DFT results

At the DFT-PBE level, tetragonal AlBSb2 [P-4m2] shows a density of 4.871 g/cm³, a mean distance to the nearest neighbour of 2.440 Å, a mean distance from B to its 4 nearest neighbours of 2.376 Å and a mean distance from Al to its 4 nearest neighbours of 2.632 Å.
At the DFT-PBE level, carbon substituting for germanium (next to 2 Si and 2 Sn) in orthorhombic ordered Sn0.125Si0.375Ge0.5 [Amm2] (sublattice concentration 1/16) shows a calculated gap between filled and empty levels of 0.025 eV.
At the DFT-PBE level, the neutral indium vacancy in orthorhombic Sc2InAlN4 [Pmmm] (supercell size: 32 atoms, reference: pure elements) shows a formation energy of 3.12 eV.
At the DFT-PBEsol level, a (0 1 0)-oriented surface of alumotantite (aluminum orthotantalate) (16.9 Å thick film) shows a surface energy of 1.40 J/m².